Calculated properties

| compound | symmetry | theory | a-axis Seebeck coefficient αa (undoped, T = 300 K) [μV/K] | a-axis Seebeck coefficient αa (undoped, T = 600 K) [μV/K] | a-axis Seebeck coefficient αa (undoped, T = 900 K) [μV/K] | Seebeck coefficient Sb of the undoped material at 300 K [μV/K] | Seebeck coefficient Sb of the undoped material at 600 K [μV/K] | Seebeck coefficient Sb of the undoped material at 900 K [μV/K] |
|---|---|---|---|---|---|---|---|---|
| Hg2CdTe2S | Cmc21 | HSE06 with spin–orbit coupling | -663 | -346 | -240 | -674 | -336 | -226 |